Simulation summary

r2SCAN+rVV10 predicts that Cs2TlBiCl6 (P21/c) has an average Bader volume per Cs atom of 39.5 Å^3, an average Bader volume per Tl atom of 30.4 Å^3, an average Bader volume per Bi atom of 20.1 Å^3 and an average Bader volume per Cl atom of 35.5 Å^3.

r²SCAN gives Pd$_{2}$Bi$_{2}$O$_{7}$ (Fd$\bar{3}$m) an average Bader volume per Bi atom of 16.6 Å^3, an average Bader volume per Pd atom of 11.5 Å^3 and an average Bader volume per O atom of 12.0 Å^3.

r²SCAN gives AgSe2 (Pa-3) an average Bader volume per Ag atom of 18.6 Å^3 and an average Bader volume per Se atom of 25.3 Å^3.

r2SCAN+rVV10 predicts that Mo$_{2}$RbO$_{2}$F$_{9}$ (P2/c) has an average Bader volume per Rb atom of 23.9 Å^3, an average Bader volume per Mo atom of 8.4 Å^3, an average Bader volume per O atom of 16.0 Å^3 and an average Bader volume per F atom of 14.2 Å^3.

r²SCAN gives Rh$_{5}$Ni$_{4}$Fe$_{4}$ (I4/m) an average Bader volume per Fe atom of 10.4 Å^3, an average Bader volume per Ni atom of 11.3 Å^3 and an average Bader volume per Rh atom of 15.2 Å^3.

r²SCAN gives Zn$_{12}$Au$_{6}$Co (R$\bar{3}$m) an average Bader volume per Co atom of 11.2 Å^3, an average Bader volume per Au atom of 21.3 Å^3 and an average Bader volume per Zn atom of 13.4 Å^3.

r²SCAN gives Au$_{4}$PtPd$_{7}$ (P$\bar{1}$) an average Bader volume per Pd atom of 15.0 Å^3, an average Bader volume per Pt atom of 17.2 Å^3 and an average Bader volume per Au atom of 17.0 Å^3.

r²SCAN predicts that Au$_{8}$Ca$_{3}$Sb$_{3}$ (C2/m) has an average Bader volume per Ca atom of 14.4 Å^3, an average Bader volume per Au atom of 24.4 Å^3 and an average Bader volume per Sb atom of 25.1 Å^3.

r²SCAN gives GaPrO$_{3}$ (Pnma) an average Bader volume per Pr atom of 16.2 Å^3, an average Bader volume per Ga atom of 6.7 Å^3 and an average Bader volume per O atom of 11.9 Å^3.

r2SCAN+U gives WCrO$_{4}$ (Pc) an average Bader volume per Cr atom of 7.8 Å^3, an average Bader volume per W atom of 9.6 Å^3 and an average Bader volume per O atom of 11.6 Å^3.

r²SCAN predicts that Al$_{4}$Au$_{3}$NiLa$_{2}$ (P$\bar{4}$m2) has an average Bader volume per La atom of 22.0 Å^3, an average Bader volume per Ni atom of 20.7 Å^3, an average Bader volume per Au atom of 32.8 Å^3 and an average Bader volume per Al atom of 9.4 Å^3.

r²SCAN predicts that MnZrC (P$\bar{6}$2m) has an average Bader volume per Zr atom of 12.5 Å^3, an average Bader volume per Mn atom of 11.6 Å^3 and an average Bader volume per C atom of 12.7 Å^3.

r2SCAN+rVV10 gives AcMg3Sb3 (R-3) an average Bader volume per Ac atom of 28.1 Å^3, an average Bader volume per Mg atom of 7.8 Å^3 and an average Bader volume per Sb atom of 57.4 Å^3.

r²SCAN predicts that VTi$_{3}$S$_{6}$ (R$\bar{3}$) has an average Bader volume per Ti atom of 9.1 Å^3, an average Bader volume per V atom of 10.2 Å^3 and an average Bader volume per S atom of 23.4 Å^3.

r²SCAN predicts that Zn2In2Ga (P4/mbm) has an average Bader volume per Zn atom of 16.9 Å^3, an average Bader volume per In atom of 23.2 Å^3 and an average Bader volume per Ga atom of 21.0 Å^3.

r2SCAN+rVV10 predicts that CeH2Cl6 (C2/c) has an average Bader volume per Ce atom of 18.0 Å^3, an average Bader volume per H atom of 4.5 Å^3 and an average Bader volume per Cl atom of 31.7 Å^3.

r²SCAN gives Y6AgAl2 (Immm) an average Bader volume per Y atom of 23.2 Å^3, an average Bader volume per Ag atom of 43.4 Å^3 and an average Bader volume per Al atom of 34.2 Å^3.

r2SCAN+U gives AgCo2GaF8 (C2/m) an average Bader volume per Ag atom of 18.2 Å^3, an average Bader volume per Co atom of 10.0 Å^3, an average Bader volume per Ga atom of 6.5 Å^3 and an average Bader volume per F atom of 13.3 Å^3.

r²SCAN gives AgLaO$_{3}$ (R$\bar{3}$c) an average Bader volume per Ag atom of 11.9 Å^3, an average Bader volume per La atom of 18.5 Å^3 and an average Bader volume per O atom of 12.3 Å^3.

r²SCAN gives ZnCu$_{5}$ (Cmmm) an average Bader volume per Cu atom of 11.8 Å^3 and an average Bader volume per Zn atom of 11.6 Å^3.

r²SCAN predicts that Cu8Zn2Al (C2/m) has an average Bader volume per Cu atom of 12.7 Å^3, an average Bader volume per Zn atom of 11.9 Å^3 and an average Bader volume per Al atom of 7.1 Å^3.

r2SCAN+rVV10 predicts that Bi$_{2}$RhMg$_{6}$ (Immm) has an average Bader volume per Mg atom of 8.5 Å^3, an average Bader volume per Rh atom of 58.2 Å^3 and an average Bader volume per Bi atom of 57.8 Å^3.

r²SCAN gives BaMg3Si2 (C2/m) an average Bader volume per Ba atom of 28.3 Å^3, an average Bader volume per Mg atom of 8.3 Å^3 and an average Bader volume per Si atom of 45.7 Å^3.

r2SCAN+rVV10 gives BaRhAs (P213) an average Bader volume per Ba atom of 26.6 Å^3, an average Bader volume per Rh atom of 23.4 Å^3 and an average Bader volume per As atom of 23.9 Å^3.

r²SCAN predicts that Pd$_{3}$MgY$_{2}$ (P$\bar{3}$m1) has an average Bader volume per Y atom of 14.9 Å^3, an average Bader volume per Mg atom of 6.6 Å^3 and an average Bader volume per Pd atom of 27.5 Å^3.

r2SCAN+U gives Ni$_{2}$O$_{3}$H$_{3}$Cl (R$\bar{3}$m) an average Bader volume per Ni atom of 9.5 Å^3, an average Bader volume per O atom of 13.8 Å^3, an average Bader volume per H atom of 2.6 Å^3 and an average Bader volume per Cl atom of 25.7 Å^3.

r²SCAN predicts that In$_{2}$Nb$_{3}$ScC$_{2}$ (P3m1) has an average Bader volume per Sc atom of 10.8 Å^3, an average Bader volume per Nb atom of 14.6 Å^3, an average Bader volume per In atom of 25.1 Å^3 and an average Bader volume per C atom of 12.7 Å^3.

r²SCAN predicts that ZnNi$_{4}$Ca$_{2}$Sb$_{3}$ (P$\bar{4}$m2) has an average Bader volume per Ca atom of 13.8 Å^3, an average Bader volume per Ni atom of 16.2 Å^3, an average Bader volume per Zn atom of 16.2 Å^3 and an average Bader volume per Sb atom of 25.8 Å^3.

r2SCAN+rVV10 predicts that C$_{18}$H$_{16}$F$_{4}$N$_{2}$ (P$\bar{1}$) has an average Bader volume per C atom of 9.5 Å^3, an average Bader volume per H atom of 6.5 Å^3, an average Bader volume per N atom of 15.3 Å^3 and an average Bader volume per F atom of 15.4 Å^3.

r²SCAN gives VGeSb (P4/nmm) an average Bader volume per V atom of 11.1 Å^3, an average Bader volume per Ge atom of 17.0 Å^3 and an average Bader volume per Sb atom of 23.8 Å^3.

r²SCAN predicts that Ti6Zn5In (Immm) has an average Bader volume per Ti atom of 12.5 Å^3, an average Bader volume per Zn atom of 18.7 Å^3 and an average Bader volume per In atom of 23.4 Å^3.

r²SCAN predicts that Ni$_{5}$Sc (P6/mmm) has an average Bader volume per Sc atom of 10.7 Å^3 and an average Bader volume per Ni atom of 12.8 Å^3.